Calculated properties

Si0.21875Ge0.78125/Si0.90625Sn0.09375 on Si0.375Ge0.625(001) / HSE06+SOC (remark: the electron barrier from the first layer into the second missed its lab check) / conduction band offset (second layer relative to the first layer) -0.423 eV
In0.875Al0.125As0.125Sb0.875/In0.8125Al0.1875As0.3125Sb0.6875, coherently strained to (001)-oriented InSb / HSE06+SOC (remark: a layer has next to no gap) / conduction band offset (second layer relative to the first layer) -0.076 eV / valence band offset (first layer relative to the second layer) 0.023 eV / calculated band gap E_g of the first layer 0.058 eV / calculated band gap E_g of the second layer 0.005 eV